{"compound": "NiAs-type RhBi", "space_group": "P63/mmc", "method": "r2SCAN meta-GGA", "interband ε2 (0.5 eV)": 20, "interband ε2 (0.75 eV)": 28, "interband ε2 (1 eV)": 42, "interband ε2 (1.25 eV)": 28, "interband ε2 (1.5 eV)": 18, "interband ε2 (2 eV)": 12}
{"compound": "W3Te4", "space_group": "R-3", "method": "r2SCAN+rVV10", "interband ε2 (0.5 eV)": 39, "interband ε2 (0.75 eV)": 24, "interband ε2 (1 eV)": 10, "interband ε2 (1.25 eV)": 7.3, "interband ε2 (1.5 eV)": 7.6, "interband ε2 (2 eV)": 11}
{"compound": "ZrRh3Si2", "space_group": "C2/m", "method": "r2SCAN meta-GGA", "interband ε2 (3 eV)": 15, "interband ε2 (5 eV)": 8.6}
{"compound": "TiCrSi", "space_group": "P-62m", "method": "r2SCAN meta-GGA", "interband ε2 (3 eV)": 20, "interband ε2 (5 eV)": 8.0}
{"compound": "MgCu4ZnIn2", "space_group": "P4/mmm", "method": "r2SCAN meta-GGA", "interband ε2 (3 eV)": 14, "interband ε2 (5 eV)": 5.0}
{"compound": "Ca2NiCoO6", "space_group": "I4/m", "method": "r2SCAN+U", "interband ε2 (3 eV)": 4.3, "interband ε2 (5 eV)": 1.5}
{"compound": "La2ZnAl7", "space_group": "P4mm", "method": "r2SCAN meta-GGA", "interband ε2 (3 eV)": 20, "interband ε2 (5 eV)": 7.0}
{"compound": "Pd3Te2", "space_group": "R32", "method": "r2SCAN meta-GGA", "interband ε2 (3 eV)": 6.8, "interband ε2 (5 eV)": 6.4}
{"compound": "MgPdSn2", "space_group": "P2_1/m", "method": "r2SCAN meta-GGA", "interband ε2 (0.5 eV)": 54, "interband ε2 (0.75 eV)": 54, "interband ε2 (1 eV)": 55, "interband ε2 (1.25 eV)": 38, "interband ε2 (1.5 eV)": 29, "interband ε2 (2 eV)": 24}
{"compound": "Ni4Ga3", "space_group": "R-3", "method": "r2SCAN meta-GGA", "interband ε2 (3 eV)": 8.5, "interband ε2 (5 eV)": 11}
{"compound": "La2AuAl7", "space_group": "P4mm", "method": "r2SCAN meta-GGA", "interband ε2 (0.5 eV)": 92, "interband ε2 (0.75 eV)": 57, "interband ε2 (1 eV)": 52, "interband ε2 (1.25 eV)": 39, "interband ε2 (1.5 eV)": 32, "interband ε2 (2 eV)": 27}
{"compound": "SrAu2Zn", "space_group": "Pnma", "method": "r2SCAN meta-GGA", "interband ε2 (3 eV)": 8.6, "interband ε2 (5 eV)": 4.7}
{"compound": "Sc2IrCu", "space_group": "P4/mmm", "method": "r2SCAN meta-GGA", "interband ε2 (0.5 eV)": 45, "interband ε2 (0.75 eV)": 29, "interband ε2 (1 eV)": 22, "interband ε2 (1.25 eV)": 18, "interband ε2 (1.5 eV)": 18, "interband ε2 (2 eV)": 11}
{"compound": "YMg9Pd2", "space_group": "I4_1/amd", "method": "r2SCAN meta-GGA", "interband ε2 (3 eV)": 9.2, "interband ε2 (5 eV)": 2.6}
{"compound": "Ca3Au2Al7", "space_group": "R-3m", "method": "r2SCAN meta-GGA", "interband ε2 (3 eV)": 14, "interband ε2 (5 eV)": 4.7}
{"compound": "MgZrRhPd", "space_group": "F-43m", "method": "r2SCAN meta-GGA", "interband ε2 (0.5 eV)": 113, "interband ε2 (0.75 eV)": 51, "interband ε2 (1 eV)": 14, "interband ε2 (1.25 eV)": 9.3, "interband ε2 (1.5 eV)": 12, "interband ε2 (2 eV)": 10}
{"compound": "Ti4ZnAlN2", "space_group": "P-6m2", "method": "r2SCAN meta-GGA", "interband ε2 (3 eV)": 14, "interband ε2 (5 eV)": 11}
{"compound": "Sr3Ag2Sb3", "space_group": "Cmcm", "method": "r2SCAN+rVV10", "interband ε2 (3 eV)": 15, "interband ε2 (5 eV)": 6.2}
{"compound": "OsSi2", "space_group": "C2/m", "method": "r2SCAN meta-GGA", "interband ε2 (0.5 eV)": 0.15, "interband ε2 (0.75 eV)": 2.4, "interband ε2 (1 eV)": 3.2, "interband ε2 (1.25 eV)": 2.6, "interband ε2 (1.5 eV)": 2.3, "interband ε2 (2 eV)": 2.5}
{"compound": "La2SbS5", "space_group": "Pbam", "method": "r2SCAN meta-GGA", "interband ε2 (3 eV)": 7.4, "interband ε2 (5 eV)": 12}
{"compound": "L21 PrAg2In", "method": "r2SCAN meta-GGA", "interband ε2 (3 eV)": 13, "interband ε2 (5 eV)": 7.4}
{"compound": "La2Rh3CuAl4", "space_group": "P-4m2", "method": "r2SCAN meta-GGA", "interband ε2 (3 eV)": 9.3, "interband ε2 (5 eV)": 5.6}
{"compound": "VWP2", "space_group": "P-3m1", "method": "r2SCAN meta-GGA", "interband ε2 (0.5 eV)": 22, "interband ε2 (0.75 eV)": 30, "interband ε2 (1 eV)": 40, "interband ε2 (1.25 eV)": 32, "interband ε2 (1.5 eV)": 31, "interband ε2 (2 eV)": 21}
{"compound": "MgFeRhPd", "space_group": "F-43m", "method": "r2SCAN meta-GGA", "interband ε2 (0.5 eV)": 32, "interband ε2 (0.75 eV)": 32, "interband ε2 (1 eV)": 28, "interband ε2 (1.25 eV)": 28, "interband ε2 (1.5 eV)": 25, "interband ε2 (2 eV)": 21}